First-principles data

formula, space group, system, functional, remark, hole mass (harmonic mean over directions) [m_e]
Y2Se3, #206, -, DFT-r2SCAN, -, 0.651
C7H5N, #7, -, rVV10, doubtful, 7.691
C5H5N3S, #2, -, r²SCAN+D3(BJ), doubtful, 3.742
FeNb2S6, Cm, +0.8% uniaxial strain along [010], r²SCAN+rVV10, doubtful, 2.360